DFT results

We ran harmonic transition-state theory on optB88-vdW//rev-vdW-DF2 on Me-amd* + HCOOH* → HMe-amd* + HCOO* on the Ru(101̄5) surface (HMe-amd: N,N'-dimethylacetamidine, Me-amd: N,N'-dimethylacetamidinate) (remark: the same calculation in rev-vdW-DF2 missed its lab check on barriers) and found that its log10 of the forward rate constant in s⁻¹ (200 °C, per site at unit coverages) is 7.5, its log10 of the forward rate constant in s⁻¹ (300 °C, per site at unit coverages) is 8.5, its log10 of the forward rate constant in s⁻¹ (400 °C, per site at unit coverages) is 9.2 and its log10 of the backward rate constant in s⁻¹ (300 °C, per site at unit coverages) is 2.5.

We ran harmonic transition-state theory on r2SCAN+rVV10//rev-vdW-DF2 on Rh(111): C₂H₆* → 2 CH₃* (remark: the same calculation in rev-vdW-DF2 missed its lab check on barriers; the slab's lower magnetic state isn't used) and found that its log10 of the forward rate constant in s⁻¹ (200 °C) is -7.9, its log10 of the forward rate constant in s⁻¹ (300 °C) is -4.6, its log10 of the forward rate constant in s⁻¹ (400 °C) is -2.2, its log10 of the backward rate constant in s⁻¹ (300 °C, per site at unit coverages) is -4.4 and its log10 of the reaction probability per collision from the gas (300 °C) is -15.2.

When the dissociation of adsorbed CH₃C(N)CHO into adsorbed CH₃C(CH)N and O on Cu(111) is calculated with harmonic transition-state theory on r2SCAN+rVV10//rev-vdW-DF2 (remark: the same calculation in rev-vdW-DF2 missed its lab check on barriers), the log10 of the forward rate constant in s⁻¹ (200 °C) is -7.3, the log10 of the forward rate constant in s⁻¹ (300 °C) is -3.8, the log10 of the forward rate constant in s⁻¹ (400 °C) is -1.3 and the log10 of the backward rate constant in s⁻¹ (300 °C, per site at unit coverages) is 1.9.

When the reaction Sc(C2H5)Cp2* + H* → ScCp2* + C2H6* on Al/Sc-terminated Al3Sc(111) is calculated with harmonic transition-state theory on optB88-vdW//rev-vdW-DF2 (remark: the same calculation in rev-vdW-DF2 missed its lab check on barriers), the log10 of the forward rate constant in s⁻¹ (200 °C, per site at unit coverages) is 3.2, the log10 of the forward rate constant in s⁻¹ (300 °C, per site at unit coverages) is 5.0, the log10 of the forward rate constant in s⁻¹ (400 °C, per site at unit coverages) is 6.3 and the log10 of the backward rate constant in s⁻¹ (300 °C, per site at unit coverages) is -0.6.

We ran harmonic transition-state theory on RPBE//rev-vdW-DF2 on the dissociation of adsorbed SiI₂ into adsorbed SiI and I on Mo(111) (remark: the path may rise further; only an estimate, as no saddle converged; a reactant or product has no intact minimum; further bonds break past the saddle) and found that its log10 of the forward rate constant in s⁻¹ (200 °C) is 12.1, its log10 of the forward rate constant in s⁻¹ (300 °C) is 12.2, its log10 of the forward rate constant in s⁻¹ (400 °C) is 12.2 and its log10 of the reaction probability per collision from the gas (300 °C) is 0.0.

We ran harmonic transition-state theory on RPBE//rev-vdW-DF2 on AlH(CH₃)₂Cl* + Cu* → Al(CH₃)₂Cl* + CuH* on Al-terminated θ-CuAl₂(001) (remark: an adsorbate has partly split; the surface itself rearranges) and found that its log10 of the forward rate constant in s⁻¹ (200 °C, per site at unit coverages) is 8.5, its log10 of the forward rate constant in s⁻¹ (300 °C, per site at unit coverages) is 9.4 and its log10 of the forward rate constant in s⁻¹ (400 °C, per site at unit coverages) is 9.9.

We ran harmonic transition-state theory on rev-vdW-DF2 on the HCl(a) → Cl(a) + H(a) dissociation step on the Al-terminated Al₃Ta(110) facet (remark: this method missed its lab check on barriers) and found that its log10 of the forward rate constant in s⁻¹ (200 °C) is 11.5, its log10 of the forward rate constant in s⁻¹ (300 °C) is 11.6, its log10 of the forward rate constant in s⁻¹ (400 °C) is 11.7 and its log10 of the reaction probability per collision from the gas (300 °C) is -0.3.

We ran harmonic transition-state theory on optB88-vdW//rev-vdW-DF2 on the reaction Ti(CH3CH(CH3)O)* + H* → Ti* + CH3CH(CH3)OH* on Si-terminated C49-TiSi2(021) (axes a < c < b) (remark: the same calculation in rev-vdW-DF2 missed its lab check on barriers; only an estimate, as no saddle converged) and found that its log10 of the forward rate constant in s⁻¹ (200 °C, per site at unit coverages) is -12.0, its log10 of the forward rate constant in s⁻¹ (300 °C, per site at unit coverages) is -7.7, its log10 of the forward rate constant in s⁻¹ (400 °C, per site at unit coverages) is -4.6 and its log10 of the backward rate constant in s⁻¹ (300 °C, per site at unit coverages) is 10.5.

We ran harmonic transition-state theory on r2SCAN+rVV10//rev-vdW-DF2 on the TaF₅* + SiH₃* → TaF₄* + SiH₃F* step on the (101̄2) surface of TaSi₂ with Si termination (remark: the same calculation in rev-vdW-DF2 missed its lab check on barriers; the saddle is only one stage's, and another may be higher; DFT didn't follow the whole path) and found that its log10 of the forward rate constant in s⁻¹ (200 °C, per site at unit coverages) is 4.8, its log10 of the forward rate constant in s⁻¹ (300 °C, per site at unit coverages) is 6.0, its log10 of the forward rate constant in s⁻¹ (400 °C, per site at unit coverages) is 6.9 and its log10 of the backward rate constant in s⁻¹ (300 °C, per site at unit coverages) is 3.5.

When the surface reaction RuCl(CO)_ads → RuCl_ads + CO_ads on RuAl(100), Al termination is calculated with harmonic transition-state theory on RPBE//rev-vdW-DF2, the log10 of the forward rate constant in s⁻¹ (200 °C) is -4.9, the log10 of the forward rate constant in s⁻¹ (300 °C) is -1.8, the log10 of the forward rate constant in s⁻¹ (400 °C) is 0.3 and the log10 of the backward rate constant in s⁻¹ (300 °C, per site at unit coverages) is 6.3.

We ran harmonic transition-state theory on RPBE//rev-vdW-DF2 on the reaction Ti(CH3)(Cp)* → Ti(CH3)* + (Cp)* on Al-terminated Al3Ti(110) (remark: the saddle has no imaginary mode on a rigid slab; a much lower path may exist; DFT didn't follow the whole path) and found that its log10 of the forward rate constant in s⁻¹ (200 °C) is -2.0, its log10 of the forward rate constant in s⁻¹ (300 °C) is 1.0, its log10 of the forward rate constant in s⁻¹ (400 °C) is 3.1 and its log10 of the backward rate constant in s⁻¹ (300 °C, per site at unit coverages) is 10.3.

When the formation of CF₃C(O)CC(CF₃)O* and H* from an adsorbed hfac ligand on the Ir(211) facet (hfac: hexafluoroacetylacetonate) is calculated with harmonic transition-state theory on r2SCAN+rVV10//rev-vdW-DF2 (remark: the same calculation in rev-vdW-DF2 missed its lab check on barriers), the log10 of the forward rate constant in s⁻¹ (200 °C) is 5.4, the log10 of the forward rate constant in s⁻¹ (300 °C) is 6.7, the log10 of the forward rate constant in s⁻¹ (400 °C) is 7.7 and the log10 of the backward rate constant in s⁻¹ (300 °C, per site at unit coverages) is 3.2.

We ran harmonic transition-state theory on rev-vdW-DF2 on the reaction SiCl4* → SiCl3* + Cl* on Si-terminated tetragonal MoSi2(112) precovered with 7.3 N per nm² (1.24 nm² cell) (remark: this method missed its lab check on clean surfaces' barriers; the surface itself rearranges; the layer has a lower arrangement that the search missed; may include a further rebuilding of the surface) and found that its log10 of the forward rate constant in s⁻¹ (200 °C) is 4.7, its log10 of the forward rate constant in s⁻¹ (300 °C) is 6.0 and its log10 of the forward rate constant in s⁻¹ (400 °C) is 6.9.

When the reaction SiOCH(CH2N(CH3)2)(CH3)* → dmap* + Si* on Ni/Si-terminated NiSi(111) (dmap: 1-dimethylamino-2-propoxide) is calculated with harmonic transition-state theory on rev-vdW-DF2 (remark: this method missed its lab check on barriers; a lower path, on which other bonds change too, may exist; a much lower path may exist), the log10 of the forward rate constant in s⁻¹ (200 °C) is 0.9, the log10 of the forward rate constant in s⁻¹ (300 °C) is 3.0, the log10 of the forward rate constant in s⁻¹ (400 °C) is 4.5 and the log10 of the backward rate constant in s⁻¹ (300 °C, per site at unit coverages) is 1.0.

We ran harmonic transition-state theory on r2SCAN+rVV10//rev-vdW-DF2 on CHOH(ads) → COH(ads) + H(ads) on Si-terminated CoSi₂(111) (remark: the same calculation in rev-vdW-DF2 missed its lab check on barriers) and found that its log10 of the forward rate constant in s⁻¹ (200 °C) is 1.6, its log10 of the forward rate constant in s⁻¹ (300 °C) is 3.6, its log10 of the forward rate constant in s⁻¹ (400 °C) is 4.9 and its log10 of the backward rate constant in s⁻¹ (300 °C, per site at unit coverages) is 4.9.

When the reaction Al(CH2CHCH2)Cl* → Al(CH2CHCH2)* + Cl* on Al/Ir-terminated IrAl(110) is calculated with harmonic transition-state theory on RPBE//rev-vdW-DF2, the log10 of the forward rate constant in s⁻¹ (200 °C) is 2.4, the log10 of the forward rate constant in s⁻¹ (300 °C) is 4.3, the log10 of the forward rate constant in s⁻¹ (400 °C) is 5.6 and the log10 of the backward rate constant in s⁻¹ (300 °C, per site at unit coverages) is 13.1.